First-principles data

Compound	Space group	Case	Method	Remark	Result
4H-SiC	-	F_{C}-F_{i} associate, minimum-energy configuration at every charge state	DD-r2SCAN	not checked against measurements	lowest principal value of the elastic dipole tensor for q = +2, EF = E_VBM (positive = expansive) 5.5 eV; elastic dipole tensor, middle principal component, q = +2, EF at VBM, positive if the defect expands the lattice 10.5 eV; largest elastic dipole eigenvalue at charge +2, Fermi energy at the valence-band maximum (positive if the lattice expands) 27.8 eV
Σ51 (117)[1-10] symmetric tilt grain boundary in rock-salt MgO	-	-	r²SCAN	from thin grains and few k-points, so it can be tenths of an eV off; the two grains' band edges are offset, which narrows the gap	highest occupied level relative to the bulk valence band maximum 0.10 eV; lowest unoccupied state relative to the bulk CB minimum -1.66 eV
Co + I system (two neutral atoms in free space)	-	lowest state found, positive when the dipole vector (− to +) points toward I	scalar-relativistic r2SCAN	-	dipole moment at R = 0.3 Å 0.28 D; dipole moment at R = 0.35 Å 1.46 D; dipole moment at R = 0.4 Å 1.22 D; dipole moment at R = 0.45 Å -0.80 D; dipole moment at R = 0.5 Å -0.85 D; dipole moment at R = 0.6 Å -1.34 D
gas-phase reaction W(CO)4 → W(CO)3 + CO	-	-	ωB97M-V//PBE0-D3(BJ)	this method missed its lab check	bond dissociation energy at 298 K (as an enthalpy) 175.7 kJ mol⁻¹; ΔG (298 K, 1 bar) 132 kJ mol⁻¹; ΔG (500 K, 1 bar) 101 kJ mol⁻¹; ΔG (700 K, 1 bar) 70 kJ mol⁻¹
iPr-dad adsorbed on Si-terminated NiSi2(111)	-	iPr-dad: 1,4-diisopropyl-1,4-diazabutadiene	detailed balance with unit sticking on RPBE//rev-vdW-DF2	the same calculation in rev-vdW-DF2 missed its lab check on binding energies	log10 of the rate constant for desorption in s⁻¹ at 200 °C 10.7; log10 of the rate constant for desorption in s⁻¹ at 300 °C 12.1; log10 of the rate constant for desorption in s⁻¹ at 400 °C 13.1
adsorbed Ti(NH2)F2 on N/Ti-terminated TiN(100)	-	-	rev-vdW-DF2	-	shortest Ti–N bond length between adsorbate and surface 1.90 Å; nearest-neighbour distance from adsorbate Ti to surface Ti 2.72 Å; shortest F–Ti bond length between adsorbate and surface 2.20 Å; shortest N–Ti bond length between adsorbate and surface 2.25 Å; Ti–F bond distance in the adsorbate 1.91 Å; Ti–N bond distance in the adsorbate 2.05 Å
monoclinic HfO2	P21/c, monoclinic	Sn_{Hf}, defect charge q = 0, orientation-averaged	HSE06 (partly with r2SCAN force constants) + T-matrix and Boltzmann transport	the same calculation in r2SCAN missed its lab check; the host's anharmonic force constants fit less well than usual	defect density required to reduce the lattice thermal conductivity by 10% at 300 K 1.7e+20 cm⁻³
gas-phase reaction SnH3(OMe) → SnH3 + OMe	-	-	a collision-limit estimate on CCSD(T)//PBE0-D3(BJ)	not checked against measurements	log10 of an upper bound on the high-pressure rate constant in s⁻¹ at 200 °C -18.1; log10 of an upper bound on the high-pressure rate constant in s⁻¹ at 300 °C -11.9; log10 of an upper bound on the high-pressure rate constant in s⁻¹ at 400 °C -7.5
bixbyite In2O3	Ia-3	N on O's site, charge 0, C1 symmetry, local vibrational mode: the only one, mainly a stretch of In-N	r²SCAN	its lab check passed, but had no case like this; may lie within the host's longitudinal optical band	harmonic frequency ω 644 1/cm; harmonic frequency with ¹⁸O substituted for ¹⁶O at a nearby O site 641 1/cm
structurally amorphous WC	-	simulated melt quench, clamped nuclei	PBEsol + Kubo-Greenwood	the same calculation in r2SCAN missed its lab check on glasses; some light atoms bonded to each other; a learned potential made the glass	resistivity at 0 K 188 uOhm cm
rhombohedral MoS2	-	Si_{i}, chemical potentials referenced to the elemental phases	rev-vdW-DF2 with HSE06 band edges	a lower state may be missing; not checked against measurements	defect formation energy at mid-gap 2.83 eV; q minimizing the formation energy E_f(q) at EF = Eg/2 above the VBM 2 e
H + Te system (two neutral atoms in free space)	-	state: lowest found, energy reference: free atoms	scalar-relativistic LDA	not checked against measurements	E_int at R = 0.05 Å 9689.0 eV; E_int at R = 0.07 Å 6046.2 eV; E_int at R = 0.1 Å 3508.7 eV; E_int at R = 0.125 Å 2426.7 eV; E_int at R = 0.15 Å 1771.8 eV; E_int at R = 0.2 Å 1057.9 eV